With r²SCAN, we obtain for a substitutional C impurity at the N site in Zr$_6$N (C2/m) (substituted fraction x = 1/4) an average DOS within approximately ±0.4 eV of the Fermi level of 0.835 states/eV per atom.